## TiCoIrAl (space group Pmmm, No. 47), +1% isotropic strain within the (010) plane
DFT (PBE) results
remark: doubtful
E(ε) − E(0): 2.449 meV atom⁻¹

## MgO (space group Fm-3m), +2.4% biaxial strain in the (001) plane, other dimensions held
DFT (PBE) results
E(ε) − E(0): 10.96 meV atom⁻¹
avg. in-plane stress (+ = tension): 7.514 GPa

## Ti3SiO8 (space group C2/m), +1% biaxial strain in the (001) plane
PET-OMat-S+D3(BJ) (machine-learned potential) results
E(ε) − E(0): 2.048 meV atom⁻¹
avg. in-plane stress (+ = tension): 3.335 GPa

## C54 TiSi2 (space group Fddd), -0.5% uniaxial strain along [001]
MACE-MPA-0 (machine-learned potential) results
E(ε) − E(0): 0.364 meV atom⁻¹
uniaxial tensile stress (negative in compression): -1.689 GPa

## SrPbTi₂O₆ (space group P4/mmm, No. 123), -2% [001] uniaxial strain
PET-MAD-S 1.6 (machine-learned potential) results
E(ε) − E(0): 4.297 meV atom⁻¹
uniaxial tensile stress (negative in compression): -5.834 GPa

## In₄AlGaAs₂Sb₄ (space group Cm, No. 8), +1% (010) biaxial strain, out-of-plane dimension fixed
DFT (PBEsol) results
E(ε) − E(0): 2.094 meV atom⁻¹
avg. in-plane stress (+ = tension): 1.112 GPa

## ordered ScAl₀.₅Ga₀.₅O₃ (space group R3, No. 146), +2.4% (0001) biaxial strain, out-of-plane dimension fixed
DFT (PBEsol) results
E(ε) − E(0): 17.41 meV atom⁻¹
avg. in-plane stress (+ = tension): 11.40 GPa

## MgZnSn2O6 (space group R3), +3% biaxial strain in the (11-20) plane
DFT (PBE) results
E(ε) − E(0): 13.61 meV atom⁻¹
avg. in-plane stress (+ = tension): 5.943 GPa

## ordered IrPtGe₀.₅Si₁.₅ (space group Pm, No. 6), ε = +3% along [100], all other strain components zero
PET-OMAD-S (machine-learned potential) results
E(ε) − E(0): 13.69 meV atom⁻¹
uniaxial tensile stress (negative in compression): 9.374 GPa

## Ba₂ZnSb₂ (space group Ibam, No. 72), +0.5% isotropic strain within the (001) plane
DFT (PBE) results
E(ε) − E(0): 0.449 meV atom⁻¹
avg. in-plane stress (+ = tension): 0.394 GPa

## ordered Ge₀.₃₇₅Si₀.₆₂₅ (space group Amm2, No. 38), +3% isotropic strain within the (001) plane
GFN1-xTB (tight binding) results
E(ε) − E(0): 14.34 meV atom⁻¹
avg. in-plane stress (+ = tension): 3.217 GPa

## ScTaCl₈ (space group P2, No. 3), +6.75% [010]/[100] shear strain
DFT-LDA results
E(ε) − E(0): 4.549 meV atom⁻¹
shear stress: 0.954 GPa

## hexagonal close-packed Ir, +1% isotropic strain within the (0001) plane
MEAM (force field) results
E(ε) − E(0): 7.156 meV atom⁻¹
avg. in-plane stress (+ = tension): 7.867 GPa

## ordered Mg₀.₅Cd₀.₅Se (space group R3m, No. 160), -0.5% isotropic strain within the (101̄0) plane
r2SCAN meta-GGA results
E(ε) − E(0): 0.307 meV atom⁻¹
avg. in-plane stress (+ = tension): -0.358 GPa

## Y₂AlSi₂ (space group Immm, No. 71), +1.5% (001) biaxial strain, out-of-plane dimension fixed
PET-OMat-S (machine-learned potential) results
E(ε) − E(0): 5.460 meV atom⁻¹
avg. in-plane stress (+ = tension): 2.784 GPa

## ScInGa2O6 (space group P-3m1), -3% biaxial strain in the (10-10) plane
DFT (PBE) results
E(ε) − E(0): 17.70 meV atom⁻¹
avg. in-plane stress (+ = tension): -8.236 GPa

## Cu3Ti-type Cu₃Sn, +3.6% isotropic strain within the (001) plane
r2SCAN meta-GGA results
remark: doubtful
E(ε) − E(0): 14.49 meV atom⁻¹

## rock-salt SnTe (space group Fm-3m), +3% biaxial strain in the (001) plane, other dimensions held
SevenNet-0 (machine-learned potential) results
E(ε) − E(0): 20.34 meV atom⁻¹
avg. in-plane stress (+ = tension): 3.040 GPa

## sphene (CaTiSiO₅) (space group C2/c, No. 15), +4.5% isotropic strain within the (100) plane
DFT-LDA results
E(ε) − E(0): 46.97 meV atom⁻¹
avg. in-plane stress (+ = tension): 13.76 GPa

## ordered Pb₃SnSe₁.₅Te₂.₅ (space group Amm2, No. 38), -0.5% isotropic strain within the (001) plane
PET-OMat-S (machine-learned potential) results
E(ε) − E(0): 0.553 meV atom⁻¹
avg. in-plane stress (+ = tension): -0.543 GPa

## EuIn₂As₂ (space group P6₃/mmc, No. 194), +1% [11̄00] uniaxial strain
MACE-MPA-0 (machine-learned potential) results
E(ε) − E(0): 0.552 meV atom⁻¹
uniaxial tensile stress (negative in compression): 0.617 GPa

## Li₂AuSn (space group F4̄3m, No. 216), +2.4% isotropic strain within the (111) plane
SevenNet-l3i5 (machine-learned potential) results
E(ε) − E(0): 5.390 meV atom⁻¹
avg. in-plane stress (+ = tension): 1.995 GPa

## ZnTe (space group F-43m), +2.4% biaxial strain in the (001) plane, other dimensions held
SevenNet-0 (machine-learned potential) results
E(ε) − E(0): 9.305 meV atom⁻¹
avg. in-plane stress (+ = tension): 2.002 GPa

## ordered Ga₀.₅Al₀.₅N (space group P3m1, No. 156), -1.5% [11̄00] uniaxial strain
DFT (PBEsol) results
E(ε) − E(0): 2.384 meV atom⁻¹
uniaxial tensile stress (negative in compression): -4.539 GPa